Calculated properties

| formula | case | functional | remark | result |
|---|---|---|---|---|
| bare cobalt(0001) | inhibitor layer of trimethoxy(propyl)silane (bound by Si(nPr)(OMe)3 → SiC6H15O3* + ½ H2), 1.47 nm² cell | RPBE//r²SCAN+rVV10 | r2SCAN+rVV10 missed its lab check on layers' densities and losses; a molecule has in effect broken | saturation coverage (until sites run out or further molecules gain over 0.5 eV less than the first) 0.7 molecules per nm² |
| W(110) with a (2×1) array of threefold-coordinated O adatoms at a coverage of 0.5 ML | inhibitor layer of butanethiol (bound by BuSH → C4H9S* + ½ H2), 1.70 nm² cell, 0.6 molecules per nm² | r²SCAN+rVV10 | - | mean length of the S-W bonds to the surface 2.48 Å; mean Bader charge of a molecule's largest adsorbed fragment -0.38 e; change in the cell's dipole moment from the uninhibited surface (positive if its positive end points outward) 0.52 e Å |
| methylated amorphous SiO2 (a model of SiOCH), with 2.8 Si-CH3 and 1.4 OH per nm², carrying the product of O-H* + Mo(MeCp)(CO)2(NO) → O-Mo(CO)2(NO)* + MeCpH | reaction Mo(CO)2(NO)* + H2 → MoH(CO)2(NO)* + H* (with that H on an atom that held the fragment), 1.45 nm² cell | r²SCAN+rVV10 | one patch of a glass that a learned potential made; the slab may have a lower form | Bader charge of the reacting O atom at the transition state -1.48 e; Bader charge of the reacting Mo atom at the transition state 1.59 e |
| Ge(100)-(2×1) with two H per dimer, one on each dimer atom | reaction Si2H6 → SiH3* + SiH3*, 1.28 nm² cell, gas at 10 Pa | transition-state theory on HSE06-D3(BJ)//r²SCAN+rVV10 | r2SCAN+rVV10 missed its lab check on sticking probabilities; a lower path may exist; the product can fall back, so it assumes a further step that takes 1 s; with estimated vibrations | log10 of the net rate per site in s⁻¹, ignoring competing reactions (150 °C) -23.5; log10 of the net rate per site in s⁻¹, ignoring competing reactions (250 °C) -20.1; log10 of the net rate per site in s⁻¹, ignoring competing reactions (350 °C) -18.6; log10 of the net rate per site in s⁻¹, ignoring competing reactions (450 °C) -17.6 |
| amorphous HfO2 surface with an OH density of 6.7 nm⁻² | HfCl4 adsorbed on a full inhibitor layer of 1,2,4-triazole (bound by triazole + OH* → C2H2N3* + H2O; 4.2 per nm²), 1.19 nm² cell | transition-state theory on rev-vdW-DF2//r²SCAN+rVV10 | not checked against measurements; one patch of a glass that a learned potential made; with estimated vibrations | Arrhenius activation energy of molecular desorption (250 °C) 1.23 eV; log10 of the rate constant of molecular desorption in s⁻¹ (150 °C) 3.5; log10 of the rate constant of molecular desorption in s⁻¹ (250 °C) 6.3; log10 of the rate constant of molecular desorption in s⁻¹ (350 °C) 8.2 |
| TiN(100) (clean surface) | reaction MoCl5 → MoCl4* + Cl* at a full inhibitor layer of 2,2,6,6-tetramethyl-3,5-heptanedione (enol) (bound by Hthd → C11H19O2* + ½ H2; 1.7 per nm²), less one molecule per cell,, 1.78 nm² cell | optB88-vdW//r²SCAN+rVV10 | not checked against measurements; its electronic state is in doubt | transition-state energy (relative to the separated reactants) -5.32 eV; activation barrier (from the adsorbed state) 0.79 eV; shift of the transition-state energy by the inhibitor (inhibited less uninhibited surface, each at its best site) -0.26 eV; reaction energy (from the separated reactants to the adsorbed products) -6.09 eV |
| bare copper(111) | reaction RuCpEt(CO)2 → Ru(C5H5)Et(CO)* + CO* (RuCpEt(CO)2 = dicarbonyl(cyclopentadienyl)(ethyl)ruthenium) at a full inhibitor layer of aniline (bound by aniline → C6H6N* + ½ H2; 5.4 per nm²), 1.48 nm² cell, gas at 10 Pa | transition-state theory on optB88-vdW//r²SCAN+rVV10 | not checked against measurements; a structure isn't fully relaxed; a surface atom is drawn up, over an unknown barrier; from a constrained structure, not a true saddle; its electronic state is in doubt; the final products' energy is unknown; with estimated vibrations | log10 of the net rate per site in s⁻¹, ignoring competing reactions (150 °C) -27.1; log10 of the net rate per site in s⁻¹, ignoring competing reactions (250 °C) -22.3; log10 of the net rate per site in s⁻¹, ignoring competing reactions (350 °C) -19.0 |
| hydroxylated (-111) surface of monoclinic ZrO2, with 4.5 bridging OH groups per nm² | H2O adsorbed on a full inhibitor layer of ethanol (bound by EtOH + OH* → C2H5O* + H2O; 4.5 per nm²), 1.33 nm² cell | transition-state theory on rev-vdW-DF2//r²SCAN+rVV10 | r2SCAN+rVV10 missed its lab check on layers' densities and losses | Arrhenius activation energy of molecular desorption (250 °C) 1.02 eV; log10 of the rate constant of molecular desorption in s⁻¹ (150 °C) 4.8; log10 of the rate constant of molecular desorption in s⁻¹ (250 °C) 7.1; log10 of the rate constant of molecular desorption in s⁻¹ (350 °C) 8.7; log10 of the rate constant of molecular desorption in s⁻¹ (450 °C) 9.8 |
| bare ruthenium(0001) | tris(tert-butoxy)(hydroxy)silane adsorbed on a full inhibitor layer of aniline (bound by aniline → C6H6N* + ½ H2; 1.9 per nm²), less one molecule per cell,, 1.57 nm² cell | transition-state theory on optB88-vdW//r²SCAN+rVV10 | not checked against measurements; with estimated vibrations | Arrhenius activation energy of molecular desorption (250 °C) 1.99 eV; log10 of the rate constant of molecular desorption in s⁻¹ (150 °C) -4.5; log10 of the rate constant of molecular desorption in s⁻¹ (250 °C) 0.1; log10 of the rate constant of molecular desorption in s⁻¹ (350 °C) 3.1 |
| OH-terminated wz-CoO(0001), 5.7 bridge-bonded OH per nm², a model for cobalt's native oxide | reaction Ru(acac)2(CO)2 → RuC12H14O6* (in which the surface's O-H bond parts; Ru(acac)2(CO)2 = bis(acetylacetonato)dicarbonylruthenium), 1.40 nm² cell | r²SCAN+rVV10 | this method missed its lab check on barriers; a lower, reacted state exists | activation barrier (from the adsorbed state) 0.96 eV |
| bare molybdenum(110) | reaction 2 SiC4H11O3* → Si2C4H13O6* + C4H9* at a full inhibitor layer of butyltrihydroxysilane (bound by Si(nBu)(OH)3 → SiC4H11O3* + ½ H2; 5.2 per nm²), 1.54 nm² cell | optB88-vdW//r²SCAN+rVV10 | r2SCAN+rVV10 missed its lab check on layers' densities and losses; from a constrained structure, not a true saddle | activation barrier 2.35 eV |
| NiAl(110) (clean surface) | MoOCl4 adsorbed, 0.92 nm² cell | r²SCAN+rVV10 | - | shortest distance from the molecule's O to the surface's Al 1.83 Å; shortest distance from the molecule's Cl to the surface's Al 2.25 Å; shortest distance from the molecule's Mo to the surface's Ni 2.59 Å; elongation of the molecule's most stretched Mo-Cl bond on adsorption 18 %; net Bader charge of the adsorbed molecule -2.04 e |